Computed values

Compound, Case, Functional, Remark, C_Q(¹⁷O) [MHz]
a-InGaZnO4 at a low density of 5.24 g/cm³, "O atom (bonded to 1 In, 1 Ga and 2 Zn; 3.01 Å from the defect) at interstitial H (charge -1; as H on metal; nearest metals In at 1.9 Å, In at 2.1 Å, Ga at 3.1 Å, Ga at 3.1 Å and Zn at 3.4 Å)", LAK on r2SCAN geometries, such values missed their lab check; a learned potential made the glass; usually not the lowest form at this charge, 1.89